Simulation summary

Formula & Case & Functional & Remark & Result \\
\hline
Si-substituted Hf₀.₅Zr₀.₅O₂ with the tetragonal P42/nmc structure and an Si cation fraction of 6.25% & clamped to the polar phase's (111) plane at 0% biaxial strain, in its own lowest orientation, one quasi-random Hf15Zr15Si2O64 cell & r2SCAN+rVV10 & the tetragonal cell is distorted, and is tetragonal only on average & average Born effective charge of Si 3.89 e; average Born effective charge of Hf 5.23 e; average Born effective charge of Zr 5.33 e; average Born effective charge of O -2.60 e \\
tetragonal (P42/nmc) HfO2 with Si on 12.5% of the cation sites & stress-free, one quasi-random Hf28Si4O64 cell & r2SCAN+rVV10 & the tetragonal cell is distorted, and is tetragonal only on average; the cell is held, and may deform if free & average Born effective charge of Si 3.95 e; average Born effective charge of Hf 5.15 e; average Born effective charge of O -2.50 e \\
m-phase Hf₀.₅Zr₀.₅O₂ (P21/c) with a silicon content of 9.38% of all cations & stress-free, one quasi-random Zr15Hf14Si3O64 cell & r2SCAN+rVV10 & the monoclinic phase is strongly distorted & average Born effective charge of Si 4.00 e; average Born effective charge of Hf 5.15 e; average Born effective charge of Zr 5.22 e; average Born effective charge of O -2.54 e \\
P42/nmc-phase ZrO₂ with 6.25% Si on the cation sublattice, dopants filling neighbouring cation planes one by one, the planes normal to the b axis of the polar phase & stress-free, Zr30Si2O64 cell & r2SCAN+rVV10 & - & average Born effective charge of Si 3.73 e; average Born effective charge of Zr 5.43 e; average Born effective charge of O -2.66 e \\
Si/Ce co-substituted ZrO₂ (monoclinic, P21/c) with cation fractions of 6.25% and 6.25%, respectively & stress-free, one quasi-random Zr28Si2Ce2O64 cell & r2SCAN+rVV10 & the monoclinic phase is strongly distorted & average Born effective charge of Si 3.91 e; average Born effective charge of Zr 5.28 e; average Born effective charge of Ce 5.51 e; average Born effective charge of O -2.60 e \\